First-principles data

Formula	Symmetry	Case	expt.	Functional	Remark	Surface formation energy [J/m2]
Mo2Pd3(001) slab	I4/mmm	d_slab = 9.9 Å	-	MACE-MPA-0 (machine-learned potential)	-	1.45
HgZn4SeTe4(11-20) slab	R3m	d_slab = 8.6 Å	-	DFT (r2SCAN)	-	0.22
Pd2B	Pnnm	(110) surface, 10.4 Å film	-	DFT (r2SCAN)	-	1.44
CaAlF6(001) slab	Fm-3m	d_slab = 12.1 Å	-	DFT (PBEsol)	-	0.30
Hf4RuRh3(100) slab	I4/mmm	d_slab = 9.0 Å	-	DFT-LDA	doubtful: it includes the strain energy of another functional's geometry	2.18
CaCu2GeS4(100) slab	I-42m	d_slab = 11.6 Å	-	hybrid DFT (HSE06)	-	0.65
PtPb2(100) slab	I4/mcm	d_slab = 10.5 Å	-	DFT (r2SCAN)	-	0.35
Sc4C2SSe(11-20) slab	P-6m2	d_slab = 6.9 Å	-	DFT (PBEsol)	-	1.62
AuSnBi(110) slab	F-43m	d_slab = 7.2 Å	-	DFT (PBEsol)	-	0.49
MgMnGe(100) slab	P4/nmm	d_slab = 5.7 Å	-	MACE-MPA-0 (machine-learned potential)	-	1.08
YPd2Au8(100) slab	C2/m	d_slab = 21.6 Å	-	DFT (r2SCAN)	-	1.16
pyrite-type PdSe2(001) slab	-	d_slab = 9.3 Å	-	DFT (r2SCAN)	-	0.26
Na	Im-3m	(111) surface, 19.3 Å film	Na (Im-3m): mean surface energy = 0.28 J/m²	r²SCAN+D3(BJ)	doubtful: it includes the strain energy of another functional's geometry	0.33
CoPtSi2(001) slab	P21	d_slab = 4.7 Å	-	MACE-MPA-0 (machine-learned potential)	-	0.81
K2NaScF6(100) slab	I4/m	d_slab = 11.9 Å	-	optPBE-vdW	doubtful: it includes the strain energy of another functional's geometry	0.74
EuPdP(11-20) slab	P63/mmc	d_slab = 4.1 Å	-	DFT (PBEsol)	-	1.36